DFT results

DFT-r2SCAN run on Co2NiCuAl4 (space group Pmm2), Ir substituting for Co (site 1 of 2), 1 in 8 finished: length of lattice vector a = 2.840 Å, lattice parameter b = 4.088 Å, c lattice constant = 8.216 Å, average bond length at the dopant site (8 nearest neighbors) = 2.540 Å, change in average atomic volume = 1.372 %
r2SCAN+D3(BJ)-ATM run on tetragonal Al4InP5(100) (space group I-4), slab thickness = 4.4 Å finished: surface energy γ = 1.37 J m-2
DFT-r2SCAN run on Hf4Zr3N8 (space group C2/m), neutral Zr vacancy (site 1 of 2), 30-atom cell finished: electronic DOS in a window of about ±0.4 eV centered on the Fermi energy = 0.159 states/eV per atom
DFT-HSE06 run on monoclinic Sc5Si6 (space group P2/m) finished: electronic DOS in a window of about ±0.4 eV centered on the Fermi energy = 0.333 states/eV per atom